Crystal & Symmetry & System & Theory & Remark & Result \\
\hline
breithauptite (nickel antimonide) & P6$_{3}$/mmc & (10$\bar{1}$0) surface plane, 13.6 Å thick & LDA & - & near-Fermi-level density of states (DOS, window half-width ≈ 0.2 eV) 0.600 states/eV per atom \\
cubic NbWCo$_{4}$ & F$\bar{4}$3m & - & PBE & - & near-Fermi-level density of states (DOS, window half-width ≈ 0.4 eV) 1.580 states/eV per atom; spin polarization around the Fermi energy -5.93 %; largest on-site spin moment 0.239 μ_B \\
monoclinic GaAl$_{3}$Sb$_{3}$As & Pm & - & PBEsol & - & formation energy -0.2 eV per atom \\
HfZr3CN3 & R3m & neutral H interstitial, 32-atom cell & PBE & - & largest displacement magnitude among host-lattice atoms 0.103 angstrom \\
cubic Pd$_{3}$Li & Pm$\bar{3}$m & - & MS2 & - & near-Fermi-level density of states (DOS, window half-width ≈ 0.4 eV) 0.765 states/eV per atom \\
orthorhombic W$_{2}$MoS$_{8}$O & Cmmm & - & PBEsol & - & formation energy -0.1 eV per atom \\
tetragonal MgSn$_{3}$O$_{4}$ & I4mm & neutral oxygen vacancy, 32-atom cell, μ$_{i}$ = μ$_{i}$(pure element) & MACE-MPA-0+D3(BJ) (machine-learned potential) & - & formation enthalpy 4.1 eV \\
rhombohedral MgZnSe$_{2}$(10$\bar{1}$0) & R$\bar{3}$m & 4.4 Å thick & HSEsol & - & electron affinity χ 4.1 eV \\
MgAg2Al & Fm-3m & (110) surface, 6.9 Å film & PBE+D3 & doubtful: it includes the strain energy of another functional's geometry & E$_{surf}$ 1.2 J/m2 \\
LaFeSi & P4/nmm & (100) surface, 12.1 Å film & PBE & doubtful: it includes the strain energy of another functional's geometry & E$_{surf}$ 1.5 J/m2 \\
zircon-type hafnium orthosilicate(110) & - & 9.4 Å thick & HSE06@PBE & - & computed direct gap E$_{g}$,dir 6.203 eV \\
Pd2SiGe & P21 & (001) surface, 5.4 Å film & r2SCAN & doubtful & work function Φ 4.5 eV \\
titanium(III) chloride (TiCl$_{3}$) & - & sheet & PBE & - & largest on-site spin moment 0.753 μ_B \\
monoclinic BiSbTe$_{3}$ & Cm & sheet, 1L & PBEsol+D3 & - & electron affinity χ 4.1 eV \\
monoclinic W$_{3}$Ge$_{2}$Si$_{4}$ & C2/m & - & PBEsol & - & near-Fermi-level density of states (DOS, window half-width ≈ 0.4 eV) 0.188 states/eV per atom \\
rhombohedral BAlSb$_{2}$ & R3m & neutral antimony vacancy (next to 1 Al and 3 B), 28-atom cell, μ$_{i}$ = μ$_{i}$(pure element) & LDA & doubtful: it includes the strain energy of another functional's geometry & formation enthalpy 3.8 eV \\
trigonal SnGe & P3m1 & indium dopant on a tin site (site 2 of 3), 1/12 substitution & PBE & - & near-Fermi-level density of states (DOS, window half-width ≈ 0.4 eV) 0.153 states/eV per atom \\
hexagonal titanium(II) sulfide (TiS) & P6$_{3}$/mmc & - & LDA & - & near-Fermi-level density of states (DOS, window half-width ≈ 0.2 eV) 0.566 states/eV per atom; Fermi-surface average of v$_{F}$ 2.820 10⁵ m/s \\
cubic Nb$_{6}$AlGa & Pm$\bar{3}$ & - & r²SCAN+rVV10 & - & mean atomic volume 17 A^3/atom \\
In5AlPAs5 & P1 & neutral Al-on-As antisite (site 5 of 5), 24-atom cell, from the pure elements & PBEsol+D3 & doubtful: it includes the strain energy of another functional's geometry & formation enthalpy 2.2 eV \\
tetragonal MnZnTe$_{2}$ & P$\bar{4}$m2 & - & revTPSS & - & largest on-site spin moment 4.057 μ_B \\
Ti2PdZn & P4mm & - & PBE & - & near-Fermi-level density of states (DOS, window half-width ≈ 0.4 eV) 0.698 states/eV per atom \\
trigonal CaZn$_{2}$Sb$_{2}$ & P$\bar{3}$m1 & strontium dopant on a calcium site, 1/6 substitution & PBE & - & near-Fermi-level density of states (DOS, window half-width ≈ 0.4 eV) 0.064 states/eV per atom \\
cubic TaTi$_{3}$ & Fm$\bar{3}$m & - & r2SCAN & - & near-Fermi-level density of states (DOS, window half-width ≈ 0.4 eV) 1.537 states/eV per atom; spin polarization around the Fermi energy 13.72 %; largest on-site spin moment 0.987 μ_B \\
orthorhombic Ba2SiO4 & Pnma & neutral O vacancy (site 1 of 3), 28-atom cell, from the pure elements & PBEsol & - & formation enthalpy 5.8 eV \\
orthorhombic SnGe$_{4}$Si & Imm2 & neutral germanium vacancy (site 2 of 4), periodic cell with 30 atoms & PBEsol & - & mean radial shift ⟨Δr⟩ of the defect's first neighbours (negative if inward) -0.379 angstrom; largest displacement magnitude among host-lattice atoms 0.445 angstrom \\
tetragonal PtCuAl$_{4}$ & I422 & neutral copper-on-aluminum antisite, periodic cell with 24 atoms & PBEsol & - & near-Fermi-level density of states (DOS, window half-width ≈ 0.4 eV) 0.377 states/eV per atom \\
tetragonal CdHg$_{3}$Se$_{4}$ & P$\bar{4}$2m & neutral cadmium vacancy, in-plane strain: -0.5% biaxial, plane: (001), cell size: 32 atoms, μ$_{i}$ = μ$_{i}$(pure element) & PET-MAD-S 1.6 (machine-learned potential) & - & formation enthalpy 2.8 eV \\
trigonal AlGaN$_{2}$ & P3m1 & - & PBEsol & - & lattice parameter along the a axis 3.147 angstrom; c-axis lattice parameter 10.18 angstrom \\
Hf3TiC2N2 & R3m & Zr substituting for Hf (site 1 of 3), 8.33% Zr & PBEsol & - & near-Fermi-level density of states (DOS, window half-width ≈ 0.4 eV) 0.264 states/eV per atom \\
ZrSnS4 & - & sheet & LDA & - & electron affinity χ 6.5 eV \\
VTaC2 & R-3m & (10-10) surface, 4.4 Å film & PBEsol & - & near-Fermi-level density of states (DOS, window half-width ≈ 0.2 eV) 0.732 states/eV per atom \\